Simulation summary

Compound & System & Method & Remark & Share of the named motion in the band [%] \\
\hline
α-cristobalite SiO$_2$(101) surface with 4.9 single silanol groups per nm² & band of the bend of HfH bonded to two Cl and two O (mixed with the motion of the slab's own bonds; Si-O stretch of OH bonded to Hf and Si; one mode per cell) at the reacting site after the step O-HfCl3* + H2 → O-HfHCl2* + HCl (earlier: HfCl4 binds at O-H and loses Cl as HCl), simulation cell of 1.6 nm² & r2SCAN+rVV10 & the product may have lower forms; less sure, as it couples to atoms that were held & 44 \\